[r²SCAN] Ga3S6Sc(3-1-21) slab (P-31c): surface energy = 0.37 J/m2
[vdW-DF3-opt2] As3Te2 (R-3m): formation energy = 0.05 eV/atom
[GGA-PBEsol] Al4As2NaPd (R-3m): bulk modulus = 56 GPa
[r²SCAN] lithium strontium orthophosphate(10-11) slab (P31c): surface energy = 0.77 J/m2
[GGA-PBEsol] ScHfB4 (C2/m), (31-1) surface: work function = 4.04 eV
[r²SCAN] Mg3SnN (Pm-3m): shear modulus = 34 GPa, Young's modulus = 89 GPa
[r²SCAN] Ba2Nb2O5 (P4/mmm): volume = 15.2 Å³/atom
[r²SCAN] SnGe2O6 (P42/mnm), (201) surface: surface energy = 1.07 J/m2
[r²SCAN, with independent particles] Au12Re3Ta8W (P4mm): film's extinction coefficient k at 365 nm = 3.20, film's refractive index n at 365 nm = 3.39
[r²SCAN] GeSnTe2 (P6_3mc): net magnetic moment = 0.00 μB/atom
[r²SCAN+U] NiPdO3 (R3c): bulk modulus = 209 GPa
[r²SCAN+rVV10] tin(II) selenide (R-3m): density = 5.71 g/cm³, energy above competing phases = 58 meV/atom, cohesive energy = 3.50 eV/atom; vs experimental value: SnSe (Pnma): density 6.179 g/cm³ (273 K), cohesive energy 619 kJ/mol (heats of formation)
[r²SCAN+U] silver metatitanate (P-1): shear modulus = 17 GPa, Young's modulus = 47 GPa
[r²SCAN+rVV10] AgNbSe3 (Pnma): formation energy = -0.57 eV/atom
[r²SCAN] FN2Nb2O (P-1): shear modulus = 92 GPa, Young's modulus = 243 GPa
[r²SCAN+rVV10] zinc titanium nitride (Pna2_1): bulk modulus = 174 GPa